When Fe5Ga3 (space group Cmmm) is calculated with r2SCAN+DMFT at 600 K with a fixed double counting, the DMFT magnetic-ion character of the band-edge states (lesser of the two edge values, 0 if there is no gap or a broad band defines it) is 0.00 % and the mean long-time local moment on iron in dynamical mean-field theory is 1.79 μ_B.
We ran DFT-r2SCAN on Cu4ZnAl (space group P3m1) and found that its net magnetic moment μ is 0.0 μB/atom.
We ran DFT-r2SCAN on NbVNi (space group Amm2) and found that its theoretical density is 8.10 g/cm³, its decomposition energy ΔEd (compound minus competing phases) is 13 meV/atom, its atomization energy per atom is 5.43 eV per atom and its N(EF) is 0.89 per eV per atom.
When BBaF3O (space group P21/c) is calculated with DFT-r2SCAN, the modulus of rigidity (G) is 32 GPa and the modulus of elasticity is 79 GPa.
We ran DFT-r2SCAN on fluoborite (BF3Mg3O3) and found that its formation energy per atom is -3.3 eV per atom.
When O4RuZn (space group Cmmm) is calculated with DFT-r2SCAN, the modulus of rigidity (G) is 70 GPa and the modulus of elasticity is 185 GPa.
When F3Mo (space group R-3c) (transition: Néel) is calculated with HSE06 fit to orders, the Néel temperature in the mean-field approximation from a fit to HSE06 energies of magnetic configurations is 111 K, the paramagnetic Curie temperature θp by energy-mapping analysis with HSE06 is -111 K, the magnon bandwidth from HSE06 energy mapping is 19 meV and the magnon velocity from HSE06 energy mapping is 7.1 km s⁻¹.
When F6MoY (space group R-3) is calculated with DFT-r2SCAN, the theoretical density is 3.41 g/cm³, the decomposition energy ΔEd (compound minus competing phases) is 57 meV/atom and the atomization energy per atom is 5.36 eV per atom.
When Mn3FeGe2 (space group Ibam) is calculated with DFT-r2SCAN, the theoretical density is 6.95 g/cm³, the decomposition energy ΔEd (compound minus competing phases) is 8 meV/atom, the atomization energy per atom is 3.85 eV per atom and the N(EF) is 0.70 per eV per atom.
When B7Co4Nb3 (space group Cmcm) is calculated with PBEsol+DMFT at 600 K with a fixed double counting, paramagnetic, the gap in the paramagnetic DMFT spectral function is 0.0 eV, the ratio of the DMFT effective mass to the band mass is 1.27, the Sommerfeld coefficient γ per formula unit from DMFT is 27.1 mJ/(mol K²), the instantaneous local moment from dynamical mean-field theory is 1.68 μ_B and the DMFT persistent local moment is 0.20 μ_B.
We ran DFT-HSE06 on chalcopyrite GeMgP2 and found that its calculated smallest valence-to-conduction band separation at the same k-point is 2.07 eV and its calculated Eg^SOC is 2.07 eV. Experimentally, GeMgP2 (sphalerite, F-43m) has a band gap of 2.0 eV.
We ran DFT-r2SCAN on Mg2AsN3 (space group Cmc21) and found that its bulk modulus is 141 GPa.